Calculated properties

* GeSb2Te4, sheet, +2% biaxial strain in its plane: hybrid DFT (HSE06) (remark: doubtful) electron affinity 4.5 eV
* GaS, sheet: PW91 electron affinity 4.0 eV
* gallium selenide, 2D slab, keeping the GaS lattice: DFT (PBEsol) electron affinity 3.6 eV
* Se1 Te1 W1, 2D slab: DFT (PBE) electron affinity 3.6 eV